DFT results

- PuRuB₄ [Cmmm, No. 65], +2% uniaxial strain along [010]: PET-OMat-S (machine-learned potential) (remark: not the ground state) strain energy 5.019 meV/atom, σ (uniaxial, tension positive) 7.830 GPa
- SrGeP₂O₈ [C2/m, No. 12]: DFT-PBEsol (remark: doubtful) direction-averaged hole mass mh (harmonic mean) 1.925 m₀